When a neutral Co-on-Nb antisite in Nb2Co3Cu (space group R-3m) (24-atom cell) is calculated with r2SCAN+rVV10 (remark: doubtful: the cells may be in different spin or electronic states, so their differences needn't come from the stated change), the D(E) averaged from about 0.4 eV below to about 0.4 eV above EF is 0.911 states/eV per atom and the M_tot per cell is 22.76 μB.

When a neutral O interstitial in monoclinic Sn3GeO8 (space group Cm) (36 atoms/cell) is calculated with hybrid DFT (HSE06), the greatest distance moved by any host atom is 0.724 Å.

When rhombohedral InGaF6(11-20) surface (space group R-3) (5.2 Å thick layer) is calculated with DFT (LDA), the electron affinity χ is 6.5 eV.

When a Nb dopant on a Sc site (next to 6 Ag, 2 Bi and 6 Sc) in monoclinic Sc6Ag5Bi (space group C2/m) (substituted fraction x = 1/12) is calculated with BEEF-vdW, the D(E) averaged from about 0.4 eV below to about 0.4 eV above EF is 0.980 states/eV per atom.

We ran DFT (PBEsol) on tetragonal HfRuPdGa(1 0 0) surface (space group I-4m2) (10.5 Å thick layer) and found that its D(E) averaged from about 0.2 eV below to about 0.2 eV above EF is 0.531 states/eV per atom.

When trigonal HfTa5N6 (space group P-3m1) is calculated with hybrid DFT (HSE06), the D(E) averaged from about 0.4 eV below to about 0.4 eV above EF is 0.229 states/eV per atom.

We ran r2SCAN+rVV10 on hexagonal CaZnSi(11-20) surface (space group P6_3/mmc) (8.4 Å thick layer) and found that its E_surf is 1.4 J m-2.

When Ag substituting for In (5-fold site) in SrMgIn3 (space group I-4m2) (1 in 15) is calculated with DFT (PBEsol), the D(E) averaged from about 0.4 eV below to about 0.4 eV above EF is 0.325 states/eV per atom.

We ran MS1 on triclinic Ga7HgP4As4 (space group P1) (distant pair) (remark: doubtful: it includes the strain energy of another functional's geometry) and found that its binding energy Eb of the defect pair (negative for attraction) is -1.274 eV.

We ran DFT (r2SCAN) on UMoC2 (space group Pnma) and found that its calculated band-gap energy is 0.0 eV.

We ran hybrid DFT (HSE06) on a neutral Sb antisite on the Te site in orthorhombic AuSbTe2 (space group Cmmm) (32 atoms/cell) and found that its D(E) averaged from about 0.4 eV below to about 0.4 eV above EF is 0.399 states/eV per atom.

We ran hybrid DFT (HSE06) on hexagonal BaCaS2(11-20) surface (space group P6_3/mmc) (10.4 Å thick layer) and found that its calculated band-gap energy is 2.9 eV.

We ran DFT (PBEsol) on a Zn dopant on an Ag site in tetragonal Zr2AuAg (space group I4/mmm) (substituted fraction x = 1/8) and found that its substitution energy is -0.3 eV.

We ran DFT (r2SCAN) on orthorhombic InGa4PAs4(0 1 0) surface (space group Imm2) (4.0 Å thick layer) and found that its average nearest-neighbor distance is 2.386 Å, its geometric slab thickness excluding atomic radii is 4.991 Å and its shortest interatomic distance d_min is 2.271 Å.

When a neutral Cu interstitial in hexagonal CaCu2Ge (space group P6_3/mmc) (32 atoms/cell) is calculated with DFT (r2SCAN), the greatest distance moved by any host atom is 0.788 Å.

When orthorhombic CoNi3Si4(0 1 0) surface (space group Pmc2_1) (11.3 Å thick layer) is calculated with DFT (r2SCAN), the average nearest-neighbor distance is 2.243 Å, the geometric slab thickness excluding atomic radii is 10.29 Å and the shortest interatomic distance d_min is 2.161 Å.